Calculated properties

## the gas-phase protolysis Ru(EtCp)2 + N2H4 → Ru(NH2NH)(EtCp) + EtCpH, EtCpH: 1-ethylcyclopentadiene
PBE0-D3(BJ)//ωB97X-D3(BJ) results
remark: the same calculation in ωB97M-V missed its lab check on activation energies; the saddle lies below the separated products; part of the path wasn't followed, so the barrier may be higher
H(TS) − H(separated reactants) at 298 K on the singlet (S = 0) surface: 179.2 kJ mol⁻¹

## perovskite KTaO3, (001) film at +3% biaxial strain, space group Amm2
r²SCAN+rVV10 results
remark: not checked against measurements
O weight at the valence band maximum (VBM): 1
Ta character of the CBM: 0.89
O character of the CBM: 0.09